Ir2GaAl (Fm-3m) | r2SCAN+rVV10 | magnetic moment per atom 0.00 μB/atom
Li2Zn3GeP4 (P-42m) | r2SCANh | magnetic moment per atom 0.00 μB/atom
Li2TeO3 (P-1) | r2SCAN+D4 | magnetic moment per atom 0.00 μB/atom
BaAl2VO6 (Cmc21) | r2SCAN+U (remark: the magnetic order is undecided) | magnetic moment per atom 0.10 μB/atom
NbWONI4 (P1) | r2SCAN+D4 | magnetic moment per atom 0.00 μB/atom
BiInO3 (Pnma) | HSEsol | magnetic moment per atom 0.00 μB/atom
Cs2MnO3 (Cmce) | r2SCAN+U (remark: the magnetic order is undecided) | magnetic moment per atom 0.50 μB/atom
Bi2MgB4O10 (P21/c) | HSE06 | magnetic moment per atom 0.00 μB/atom
CaLa(PO4)F2 (Cc) | r2SCAN | magnetic moment per atom 0.00 μB/atom
Cs2TiSnW2O8(AsO4)2 (P3) | r2SCAN | magnetic moment per atom 0.00 μB/atom
Li2Mg2S3 (R-3m) | HSE06+D3 | magnetic moment per atom 0.00 μB/atom
Y3ThN4 (Pm-3m) | r2SCAN | magnetic moment per atom 0.00 μB/atom
LaGaAs2 (Cmc21) | r2SCAN | magnetic moment per atom 0.00 μB/atom
GaSbCl6 (P21/c) | HSE06+D3 | magnetic moment per atom 0.00 μB/atom
LiNiPdSb (P4/nmm) | PBEsol | magnetic moment per atom 0.00 μB/atom
GaSiS (R-3m) | r2SCAN+D4 | magnetic moment per atom 0.00 μB/atom
Ga2GeAs2 (Imm2) | r2SCAN+rVV10 | magnetic moment per atom 0.00 μB/atom
Lu5Y5Ni4Pt4Au2Sn2Bi4Sb4 (I-4) | r2SCAN | magnetic moment per atom 0.00 μB/atom
KBeSb (P63/mmc) | r2SCAN | magnetic moment per atom 0.00 μB/atom
RbLuF4 (Pmma) | r2SCAN | magnetic moment per atom 0.00 μB/atom
NiH10As4O16 (P-1) | r2SCAN+U+rVV10 (remark: the magnetic order is undecided) | magnetic moment per atom 0.06 μB/atom
Sr3In(BO3)3 (R-3) | r2SCAN | magnetic moment per atom 0.00 μB/atom
Na2ZnSnO4 (Pc) | r2SCAN+rVV10 | magnetic moment per atom 0.00 μB/atom
Rb2KBi2ScS6 (P-3m1) | r2SCAN+rVV10 | magnetic moment per atom 0.00 μB/atom
MgAu2O4 (I41/a) | r2SCANh | magnetic moment per atom 0.00 μB/atom
Cu2VTe2 (P-3m1) | HSE06+D3 | magnetic moment per atom 0.00 μB/atom
HgZnTe2 (I-42d) | HSE06+D3 | magnetic moment per atom 0.00 μB/atom
HfTiO4 (Pnc2) | r2SCAN | magnetic moment per atom 0.00 μB/atom
RaBa11Te4O24 (I41/a) | r2SCAN+rVV10 | magnetic moment per atom 0.00 μB/atom
Mo3FeNi2N (Fd-3m) | r2SCAN | magnetic moment per atom 0.65 μB/atom
InAlP2 (P-42c) | r2SCAN+rVV10 | magnetic moment per atom 0.00 μB/atom
Ag3Cd3GaTe6 (R3) | r2SCAN+rVV10 | magnetic moment per atom 0.00 μB/atom